First-principles data

1. MnF2 (Fd-3m, No. 227): r2SCAN+U net spin moment 0.00 μB per atom
2. CsCuO (Cmcm, No. 63): r²SCAN net spin moment 0.00 μB per atom
3. LiCo2Sb6 (R-3, No. 148): r²SCAN net spin moment 0.00 μB per atom
4. GdFe2Si2 (I4/mmm, No. 139): r2SCAN+rVV10 net spin moment 2.41 μB per atom
5. Lu2Co3Ir (P63/mmc, No. 194): r²SCAN net spin moment 0.00 μB per atom
6. Ba12Cr10O25(BO3)2 (P-6m2, No. 187): r2SCAN+U (remark: the magnetic order is undecided) net spin moment 0.01 μB per atom
7. RaMn2ReO6 (P1, No. 1): r²SCAN net spin moment 0.00 μB per atom
8. Cs3AuSe (Pnma, No. 62): GGA-PBE net spin moment 0.00 μB per atom
9. K2LuReH6 (Fm-3m, No. 225): r2SCAN+rVV10 net spin moment 0.00 μB per atom
10. BaBiTeS2 (P21/m, No. 11): r2SCAN+rVV10 net spin moment 0.00 μB per atom
11. TlBi2O4Br (Pba2): r2SCAN+rVV10 net spin moment 0.00 μB per atom
12. BaCu2SiS4 (I222, No. 23): r2SCAN+rVV10 net spin moment 0.00 μB per atom
13. GdZrSb (I4/mmm, No. 139): r²SCAN net spin moment 0.00 μB per atom
14. KNaNi2F6 (Pmc21, No. 26): r²SCAN net spin moment 0.00 μB per atom
15. MgIn2Po4 (I-42m, No. 121): r2SCAN+rVV10 net spin moment 0.00 μB per atom
16. ZrPtGa (F-43m, No. 216): r²SCAN net spin moment 0.33 μB per atom